Calculated properties

At the DFT-r2SCAN level, the Ti2ScB4C(0001) surface in R-3m, No. 166 shows a specific surface energy of 3.56 J m⁻².
At the DFT-r2SCAN level, niobium gallium carbide MAX phase shows a magnetic moment of 0.00 μB per atom.
According to DFT-r2SCAN, Na4B5C5 in Ima2, No. 46 has an incompressibility of 129 GPa.
According to r2SCAN+rVV10, Nb3TeIBr3Cl3 in P3m1, No. 156 has a V/N of 27.0 Å^3/atom.